First-principles data

## amorphous Ga-Zn mixed oxide with a molar Ga-to-Zn ratio of 5:1, O atom (bonded to 3 Ga; 2.65 Å from the defect) at interstitial H (charge -1; as H on metal; nearest metals Ga at 1.6 Å, Ga at 2.3 Å, Ga at 2.6 Å, Ga at 3.0 Å and Ga at 3.2 Å)
LAK on r2SCAN geometries results
remark: such values missed their lab check; a learned potential made the glass; usually not the lowest form at this charge
quadrupole coupling C_Q of ¹⁷O: 5.49 MHz

## a-InGaZnO (In:Ga:Zn = 5:1:6), O atom (bonded to 1 In and 3 Zn; 3.21 Å from the defect) at an O vacancy holding one H (charge -1; as H on metal; the missing O was bonded to 1 In and 2 Zn; nearest metals Zn at 1.9 Å, Zn at 2.0 Å, In at 2.4 Å, In at 2.7 Å and Zn at 2.8 Å)
HSE06 on r2SCAN geometries results
remark: such values missed their lab check; a learned potential made the glass; metals trap two of the electrons, and in HSE06 such forms are almost never as stable as charge +1; the sign means little, as η is near 1
quadrupole coupling C_Q of ¹⁷O: -1.52 MHz

## amorphous In-Ga-Zn oxide (In:Ga:Zn = 2:1:3), O atom (bonded to 2 In, 1 Ga and 1 Zn; to 2 In and 1 Zn without the defect; 2.85 Å from the defect) at interstitial H (charge +1; as a hydroxyl; nearest metals Zn at 2.4 Å, Zn at 2.5 Å, In at 2.5 Å, Ga at 2.7 Å and In at 2.7 Å)
LAK on r2SCAN geometries results
remark: such values missed their lab check; a learned potential made the glass; includes a lasting rearrangement of the glass
quadrupole coupling C_Q of ¹⁷O: -2.17 MHz

## a-InGaZnO (In:Ga:Zn = 1:3:2), O atom (bonded to 2 Ga and 1 Zn at 1.81 to 1.93 Å), pristine, quenched model 6
LAK on r2SCAN geometries results
remark: such values missed their lab check; a learned potential made the glass
quadrupole coupling C_Q of ¹⁷O: 4.61 MHz

## amorphous In-Ga oxide (In:Ga = 1:2), O atom (bonded to 2 In and 1 Ga; 2.91 Å from the defect) at an O vacancy holding two H (charge +2; as one H on metal and a hydroxyl; the missing O was bonded to 2 In and 1 Ga; nearest metals Ga at 1.9 Å, In at 2.7 Å, Ga at 3.0 Å, Ga at 3.2 Å and In at 3.4 Å)
r2SCAN results
remark: such values missed their lab check; a learned potential made the glass
quadrupole coupling C_Q of ¹⁷O: 5.92 MHz
field-gradient asymmetry η: 0.27

## a-InGaZnO (In:Ga:Zn = 3:2:1), O atom (neighbours Ga at 1.81 Å (which has 4 O), Ga at 1.87 Å (4 O), Ga at 1.99 Å (5 O); 3.29 Å from the defect) at an O vacancy holding one H (charge +1; as H on metal; the missing O was bonded to 2 In and 1 Ga; nearest metals In at 1.9 Å, In at 2.1 Å, Ga at 2.7 Å, Ga at 3.1 Å and Ga at 3.4 Å)
HSE06 on r2SCAN geometries results
remark: such values missed their lab check; a learned potential made the glass
quadrupole coupling C_Q of ¹⁷O: 5.34 MHz
field-gradient asymmetry η: 0.43

## amorphous In-Zn oxide (In:Zn = 1:5), O atom (bonded to 4 Zn; 3.41 Å from the defect) (the lower in coupling of 2 such) at interstitial H (charge +1; as a hydroxyl; nearest metals Zn at 2.2 Å, Zn at 2.4 Å, Zn at 2.6 Å, Zn at 2.7 Å and In at 2.8 Å)
HSE06 on r2SCAN geometries results
remark: such values missed their lab check; a learned potential made the glass
quadrupole coupling C_Q of ¹⁷O: -0.99 MHz

## amorphous In-Ga-Zn oxide (In:Ga:Zn = 1:4:1), O atom (bonded to 1 In, 2 Ga and 1 Zn at 1.87 to 2.33 Å), defect-free, quenched sample 8
LAK on r2SCAN geometries results
remark: such values missed their lab check; a learned potential made the glass; the sign means little, as η is near 1
quadrupole coupling C_Q of ¹⁷O: -3.27 MHz

## a-InGaZnO (In:Ga:Zn = 10:1:1), O atom (bonded to 3 In and 1 Zn; 2.83 Å from the defect) at an O vacancy holding one H (charge -1; as H on metal; the missing O was bonded to 4 In; nearest metals In at 2.0 Å, In at 2.5 Å, In at 2.5 Å, Ga at 2.7 Å and In at 3.2 Å)
HSE06 on r2SCAN geometries results
remark: such values missed their lab check; a learned potential made the glass; it may ionize in a larger cell; metals trap two of the electrons, and in HSE06 such forms are almost never as stable as charge +1; includes a lasting rearrangement of the glass
quadrupole coupling C_Q of ¹⁷O: 5.76 MHz

## a-InGaZnO (In:Ga:Zn = 2:3:1), O atom (bonded to 1 In and 1 Ga at 1.79 to 2.01 Å), pristine, quenched model 6
LAK on r2SCAN geometries results
remark: such values missed their lab check; a learned potential made the glass
quadrupole coupling C_Q of ¹⁷O: -5.87 MHz

## a-InGaZnO (In:Ga:Zn = 3:1:1), O atom (bonded to 1 In and 2 Ga at 1.85 to 2.16 Å), pristine, quenched model 8
r2SCAN with semicore states results
remark: such values missed their lab check; a learned potential made the glass
quadrupole coupling C_Q of ¹⁷O: 6.33 MHz

## amorphous Ga-Zn mixed oxide with a molar Ga-to-Zn ratio of 2:1, O atom (bonded to 2 Ga and 1 Zn; 3.06 Å from the defect) at interstitial H (charge -1; as H on metal; nearest metals Zn at 1.7 Å, Ga at 1.7 Å, Ga at 2.8 Å, Ga at 3.0 Å and Ga at 3.4 Å)
r2SCAN results
remark: such values missed their lab check; a learned potential made the glass; usually not the lowest form at this charge
quadrupole coupling C_Q of ¹⁷O: 4.69 MHz
field-gradient asymmetry η: 0.21

## amorphous In-Zn mixed oxide with a molar In-to-Zn ratio of 5:1, O atom (bonded to 3 In at 2.07 to 2.11 Å), pristine, quenched model 6
LAK on r2SCAN geometries results
remark: such values missed their lab check; a learned potential made the glass
quadrupole coupling C_Q of ¹⁷O: 5.55 MHz

## amorphous In-Ga mixed oxide with a molar In-to-Ga ratio of 1:1, O atom (bonded to 1 In and 2 Ga; 3.56 Å from the defect) at interstitial H (charge -1; as a hydroxyl; nearest metals Ga at 2.4 Å, In at 2.7 Å, In at 2.8 Å, Ga at 3.0 Å and Ga at 3.1 Å)
LAK on r2SCAN geometries results
remark: such values missed their lab check; a learned potential made the glass; it may ionize in a larger cell; metals trap two of the electrons, and in HSE06 such forms are almost never as stable as charge +1
quadrupole coupling C_Q of ¹⁷O: 4.18 MHz

## a-InGaZnO (In:Ga:Zn = 4:1:1), O atom (bonded to 4 In; 2.70 Å from the defect) at an O vacancy (charge 0; the missing O was bonded to 4 In; nearest metals In at 1.8 Å, In at 2.1 Å, In at 2.2 Å, In at 2.8 Å and In at 3.5 Å)
r2SCAN results
remark: such values missed their lab check; a learned potential made the glass; includes a lasting rearrangement of the glass
quadrupole coupling C_Q of ¹⁷O: -1.99 MHz
field-gradient asymmetry η: 0.85

## a-InGaZnO (In:Ga:Zn = 2:1:1), O atom (bonded to 3 In and 1 Ga at 1.95 to 2.26 Å), pristine, quenched model 8
LAK on r2SCAN geometries results
remark: such values missed their lab check; a learned potential made the glass; the sign means little, as η is near 1
quadrupole coupling C_Q of ¹⁷O: 1.74 MHz

## amorphous In-Ga mixed oxide with a molar In-to-Ga ratio of 2:1, O atom (bonded to 4 In; 3.51 Å from the defect) at an O vacancy holding one H (charge -1; as H on metal; the missing O was bonded to 2 In and 2 Ga; nearest metals In at 1.9 Å, Ga at 2.1 Å, In at 2.2 Å, Ga at 2.3 Å and Ga at 3.4 Å)
LAK on r2SCAN geometries results
remark: such values missed their lab check; a learned potential made the glass; it may ionize in a larger cell; metals trap two of the electrons, and in HSE06 such forms are almost never as stable as charge +1; includes a lasting rearrangement of the glass
quadrupole coupling C_Q of ¹⁷O: 3.88 MHz

## amorphous Ga-Zn mixed oxide with a molar Ga-to-Zn ratio of 1:5, O atom (bonded to 4 Zn; 3.08 Å from the defect) at an O vacancy holding one H (charge -1; as H on metal; the missing O was bonded to 1 Ga and 3 Zn; nearest metals Zn at 1.6 Å, Zn at 2.2 Å, Zn at 2.2 Å, Ga at 2.3 Å and Zn at 3.3 Å)
LAK on r2SCAN geometries results
remark: such values missed their lab check; a learned potential made the glass; it may ionize in a larger cell; metals trap two of the electrons, and in HSE06 such forms are almost never as stable as charge +1
quadrupole coupling C_Q of ¹⁷O: 2.22 MHz

## amorphous InGaZnO4 of low density (5.24 g/cm³), O atom (neighbours Ga at 1.94 Å (which has 3 O), Zn at 1.95 Å (4 O), In at 2.04 Å (5 O); 2.61 Å from the defect) at an O vacancy with one H 2.1 Å away (charge -1; as H on metal; the missing O was bonded to 2 Ga and 1 Zn; the metals nearest to the vacant site are Ga at 1.4 Å, Ga at 1.4 Å, Zn at 1.9 Å, Ga at 3.8 Å and In at 3.8 Å)
r2SCAN results
remark: such values missed their lab check; a learned potential made the glass; metals trap two of the electrons, and in HSE06 such forms are almost never as stable as charge +1
quadrupole coupling C_Q of ¹⁷O: 5.34 MHz
field-gradient asymmetry η: 0.54

## amorphous In-Ga oxide (In:Ga = 1:5), O atom (neighbours Ga at 1.86 Å (which has 4 O), Ga at 1.92 Å (5 O), In at 2.03 Å (5 O); 2.39 Å from the defect) at interstitial H (charge -1; as H on metal; nearest metals Ga at 1.6 Å, Ga at 2.1 Å, In at 2.9 Å, Ga at 3.0 Å and Ga at 3.0 Å)
r2SCAN results
remark: such values missed their lab check; a learned potential made the glass; usually not the lowest form at this charge
quadrupole coupling C_Q of ¹⁷O: 6.78 MHz
field-gradient asymmetry η: 0.34

## amorphous form of In₂O₃, O atom (bonded to 4 In at 2.12 to 2.36 Å), pristine, quenched model 6
LAK on r2SCAN geometries results
remark: such values missed their lab check; a learned potential made the glass
quadrupole coupling C_Q of ¹⁷O: 1.57 MHz

## amorphous In-Ga-Zn oxide (In:Ga:Zn = 2:1:2), O atom (bonded to 1 In, 1 Ga and 1 Zn; 2.46 Å from the defect) at interstitial H (charge +1; as a hydroxyl; nearest metals Zn at 2.3 Å, Ga at 2.5 Å, Zn at 2.5 Å, In at 2.7 Å and Ga at 2.9 Å)
LAK on r2SCAN geometries results
remark: such values missed their lab check; a learned potential made the glass
quadrupole coupling C_Q of ¹⁷O: 5.10 MHz

## amorphous form of Ga₂O₃, O atom (bonded to 3 Ga at 1.82 to 1.95 Å) (the lower in coupling of 2 such), pristine, quenched model 8
LAK on r2SCAN geometries results
remark: such values missed their lab check; a learned potential made the glass
quadrupole coupling C_Q of ¹⁷O: 4.44 MHz

## amorphous Ga-Zn mixed oxide with a molar Ga-to-Zn ratio of 1:1, O atom (bonded to 2 Ga and 1 Zn; 2.89 Å from the defect) at an O vacancy (charge 0; the missing O was bonded to 1 Ga and 3 Zn; nearest metals Zn at 1.6 Å, Ga at 1.6 Å, Zn at 1.8 Å, Ga at 3.0 Å and Zn at 3.0 Å)
LAK on r2SCAN geometries results
remark: such values missed their lab check; a learned potential made the glass
quadrupole coupling C_Q of ¹⁷O: 4.67 MHz